compound & case & theory & remark & net Ru growth per cycle (300 °C) [atoms/nm²] \\
\hline
Ru deposition on an Ru(0001) substrate by thermal ALD with sequential exposures to RuCl4 and then N2H4 & doses: 10 Pa for 2 s then 100 Pa for 10 s, with 5 s purges & a mean-field microkinetic model on rev-vdW-DF2 (worse than guessing on published processes) & this model missed its lab check; depends on steps whose barriers are unknown; by-products leave only because the model's crowding weakens their binding; unlimited, CVD-like growth from an endless supply of gas & 2.1 \\